* In₂USe₃ (C2/m, No. 12): r2SCAN+rVV10 volume 29.1 Å³ per atom
* Ag₂HgTcF₈ (P2/m, No. 10): HSE06 computed band gap 2.84 eV
* CaY₂Au (Cmcm, No. 63): r2SCAN net spin moment (with spin-orbit coupling) 1.06 μB per formula unit
* NaBaPaO₄ (Imma, No. 74): r2SCAN computed least direct gap 3.74 eV, computed band gap with spin-orbit coupling 3.47 eV
* Ca2Ir4Ge3Sb (P-4m2): r2SCAN states at Fermi level with spin-orbit coupling 0.46 per eV per atom
* Ag₂ZrF₆ (C2/c, No. 15): r2SCAN energy above hull 0.0 meV/atom, cohesive energy 4.65 eV/atom, density 5.92 g/cm³
* LaCuPb (P6₃/mmc, No. 194): r2SCAN plasma frequency 1.99 eV, rms Fermi velocity 4.96 ×10⁵ m/s, resistivity times mean free path 65.9 ×10⁻¹⁶ Ω m², lowest plasma frequency 1.35 eV, highest plasma frequency 2.24 eV, resistivity times mean free path along best axis 53.4 ×10⁻¹⁶ Ω m²
* ScRuPdAl (P4mm, No. 99): r2SCAN volume 15.3 Å³ per atom
* Cu₂(NO₃)₄·5H₂O (C2/c, No. 15): r2SCAN+rVV10 volume 9.1 Å³ per atom
* HfRuAl₅ (P4/mmm, No. 123): r2SCAN plasma frequency 5.27 eV, rms Fermi velocity 7.09 ×10⁵ m/s, resistivity times mean free path 13.1 ×10⁻¹⁶ Ω m², lowest plasma frequency 4.93 eV, highest plasma frequency 5.43 eV, resistivity times mean free path along best axis 12.2 ×10⁻¹⁶ Ω m²
* CaMgSi2 (Pnma): r2SCAN states at the Fermi level per eV per atom of its element (Ca 3d) 0.12, states at the Fermi level per eV per atom of its element (Si 3p) 0.13
* HgNpO₂(TeO₃)₂ (C2/m, No. 12): r2SCAN+rVV10 electron mass within layers 3.2 m_e, electron density of states mass 9.7 m_e, effective density of conduction states at 300 K 7.6e+20 per cm³, distance to the next conduction band of its spin 0.11 eV, hole density of states mass 33 m_e, effective density of valence states at 300 K 4.7e+21 per cm³
* Fe₄AgAl₅ (P4/mmm, No. 123): r2SCAN formation energy -0.17 eV per atom
* Sr₂Au₃In₄Sn (P-4m2, No. 115): r2SCAN wavelength (dip in reflectance) 500 nm, reflectance (dip in reflectance) 53 %
* K₃RhF₆ (C2/m, No. 12): r2SCAN distance to the next valence band 0.00 eV
* YCuSn₂ (P4/nmm, No. 129): r2SCAN wavelength (dip in reflectance) 520 nm, reflectance (dip in reflectance) 42 %
* HfCoSi (Cmcm, No. 63): r2SCAN absorption of a small sphere in water (400 to 700 nm) 16 μm²/μm³, absorption of a small sphere in water (700 to 1350 nm) 5.3 μm²/μm³
* C₁₅H₁₃ClN₂O (P2₁, No. 4): r2SCAN+rVV10 energy above hull 229 meV/atom, cohesive energy 5.08 eV/atom, density 1.42 g/cm³
* La₂SbN (P4/nmm, No. 129): r2SCAN+rVV10 electrons per atom (filled shells, Sb 5p) 3.9, band centre from the Fermi level (filled shells, Sb 5p) -1.47 eV, electrons per atom (filled shells, N 2p) 3.9, band centre from the Fermi level (filled shells, N 2p) -2.38 eV
* TbZn₃ (Pnma, No. 62): r2SCAN reflectance (450 nm) 54 %, reflectance (550 nm) 54 %, reflectance (633 nm) 56 %, reflectance (650 nm) 56 %
* LaCo₃Si₂ (Imma, No. 74): r2SCAN formation energy -0.51 eV per atom
* KNa₂NpF₆ (R3, No. 146): r2SCAN hole mass (along c) 46 m_e
* Pd₁₂Au₆Sn (R-3, No. 148): r2SCAN states at the Fermi level 0.57 per eV per atom
* cupric oxide (P4₂/mmc, No. 131): r2SCAN shifted to the HSE06 gap onset of direct absorption at 1 per μm 3.09 eV, computed onset above band gap 0.38 eV, onset of direct absorption at 10 per μm 3.09 eV, direct absorption at 589 nm 0.00 per μm, efficiency of an ideal solar cell 0.5 μm thick by direct absorption 3.1 %
* Zr₆P₂O (C2/m, No. 12): r2SCAN field gradient Vzz (P) 2.00 ×10²¹ V/m², field gradient's asymmetry (P) 0.97, field gradient Vzz (O) 2.19 ×10²¹ V/m², field gradient's asymmetry (O) 0.57, quadrupole coupling size (O) 1.36 MHz, highest NQR line (O) 0.385 MHz
* Ti2Co2Ni (Cmcm): r2SCAN mean Bader basin volume (Ti) 9.6 Å³, mean Bader basin volume (Co) 14.8 Å³, mean Bader basin volume (Ni) 15.1 Å³
* Cs₂SnW₃O₁₂ (C2, No. 5): r2SCAN mean Bader charge (Cs) 0.92 e, mean Bader charge (Sn) 2.66 e, mean Bader charge (W) 3.14 e, mean Bader charge (O) -1.16 e
* Y₃UZr₂N₆ (C2/m, No. 12): r2SCAN sizes of spin moments (with spin-orbit coupling, U) 0.63 μB
* Ti₂Ta₃W (P-1, No. 2): r2SCAN field gradient Vzz (W) 2.66 ×10²¹ V/m², field gradient's asymmetry (W) 0.87
* Sr2AlIrO6 (Fm-3m): r2SCAN permittivity at 633 nm (ε1) 3.0, permittivity at 633 nm (ε2) 0.46
* Rb₃KTh₂Te₆ (C2/m, No. 12): r2SCAN+rVV10 mean Bader charge (Rb) 0.79 e, mean Bader charge (K) 0.78 e, mean Bader charge (Th) 2.06 e, mean Bader charge (Te) -1.21 e
* Au₅GaSn₄ (P1, No. 1): r2SCAN computed band gap with spin-orbit coupling 0.00 eV